DFT results

transition-state theory on r2SCAN on r2SCAN+rVV10 geometries gives one CH4 molecule in methyl-terminated OSG (SiCOH) with Me/Si ≈ 0.33 (Si₃₀C₁₀O₅₅H₃₀ cell) (remark: not checked against measurements; the glass is a bond-switching model; uncertain by an order of magnitude or more; a real film may be far more permeable; in some cells a lower path may be missing) a log10 of the permeation coefficient in mol/(m·s·Pa) (low-pressure limit, 25 °C, median of 5 cells) of -29.2, a log10 of the permeation coefficient in mol/(m·s·Pa) (low-pressure limit, 200 °C, median of 5 cells) of -23.8 and a log10 of the permeation coefficient in mol/(m·s·Pa) (low-pressure limit, 400 °C, median of 5 cells) of -20.9.